At the transition-state theory on ωB97M-V//r2SCAN+rVV10 level, H2 adsorbed on a full inhibitor layer of hexafluoroacetylacetone (enol) (bound by Hhfac + OH* → C5HO2F6* + H2O; 0.7 per nm²) on methylated amorphous SiO2 (a model of SiOCH), with 2.8 Si-CH3 and 1.4 OH per nm² (1.45 nm² cell) (remark: r2SCAN+rVV10 missed its lab check on layers' densities and losses; one patch of a glass that a learned potential made; the slab may have a lower form) shows a log10 of the rate constant of molecular desorption in s⁻¹ (150 °C) of 12.6, a log10 of the rate constant of molecular desorption in s⁻¹ (250 °C) of 12.5, a log10 of the rate constant of molecular desorption in s⁻¹ (350 °C) of 12.5 and a log10 of the rate constant of molecular desorption in s⁻¹ (450 °C) of 12.4.
At the transition-state theory on r2SCAN+rVV10 level, tetrakis(ethylmethylamido)hafnium adsorbed on a full inhibitor layer of pyridine (bound by pyridine → C5H4N* + ½ H2; 4.7 per nm²) on pristine W(110) (1.48 nm² cell) (remark: not checked against measurements; with estimated vibrations) shows a log10 of the rate constant of molecular desorption in s⁻¹ (150 °C) of 12.9.
At the transition-state theory on r2SCAN+rVV10 level, tetrakis(dimethylamido)hafnium adsorbed on a full inhibitor layer of butanethiol (bound by BuSH → C4H9S* + ½ H2; 6.1 per nm²), less one molecule per cell, on pristine Cu(111) (1.48 nm² cell) (remark: not checked against measurements; with estimated vibrations) shows a log10 of the rate constant of molecular desorption in s⁻¹ (150 °C) of 12.1.
According to transition-state theory on optB88-vdW//r2SCAN+rVV10, tetrakis(dimethylamido)hafnium adsorbed on a full inhibitor layer of isopropanol (bound by iPrOH → C3H7O* + ½ H2; 3.8 per nm²) on pristine Ru(0001) (1.57 nm² cell) (remark: not checked against measurements; with estimated vibrations) has a log10 of the rate constant of molecular desorption in s⁻¹ (150 °C) of 11.1 and a log10 of the rate constant of molecular desorption in s⁻¹ (250 °C) of 12.7.
According to transition-state theory on HSE06-D3(BJ)//r2SCAN+rVV10, H2 adsorbed on a full inhibitor layer of methanesulfonic acid (bound by MeSO3H + NH2* → CH3SO3* + NH3; 3.4 per nm²) on amorphous Si3N4 with 4.3 NH2 and 4.3 NH per nm² (1.16 nm² cell) (remark: r2SCAN+rVV10 missed its lab check on layers' densities and losses; one patch of a glass that a learned potential made; the slab has a lower form) has a log10 of the rate constant of molecular desorption in s⁻¹ (150 °C) of 12.8, a log10 of the rate constant of molecular desorption in s⁻¹ (250 °C) of 12.8, a log10 of the rate constant of molecular desorption in s⁻¹ (350 °C) of 12.7 and a log10 of the rate constant of molecular desorption in s⁻¹ (450 °C) of 12.7.
According to transition-state theory on optB88-vdW//r2SCAN+rVV10, bis(ethylcyclopentadienyl)ruthenium adsorbed on a full inhibitor layer of butylphosphonic acid (bound by BuPO3H2 → PC4H10O3* + ½ H2; 5.6 per nm²) on clean TiN(100) (1.78 nm² cell) (remark: not checked against measurements; its electronic state is in doubt; with estimated vibrations) has a log10 of the rate constant of molecular desorption in s⁻¹ (150 °C) of 12.5.
According to transition-state theory on HSE06-D3(BJ)//r2SCAN+rVV10, SnCl4 adsorbed on H-passivated Si(110) with a single H bonded to every outermost Si atom (1.25 nm² cell) (remark: not checked against measurements) has a log10 of the rate constant of molecular desorption in s⁻¹ (150 °C) of 11.5, a log10 of the rate constant of molecular desorption in s⁻¹ (250 °C) of 12.4 and a log10 of the rate constant of molecular desorption in s⁻¹ (350 °C) of 12.9.
According to transition-state theory on rev-vdW-DF2//r2SCAN+rVV10, HfI4 adsorbed on a full inhibitor layer of ethanol (bound by EtOH + OH* → C2H5O* + H2O; 5.9 per nm²) on a-HfO2 (6.7 OH/nm²) (1.19 nm² cell) (remark: not checked against measurements; one patch of a glass that a learned potential made; with estimated vibrations) has a log10 of the rate constant of molecular desorption in s⁻¹ (150 °C) of 11.9.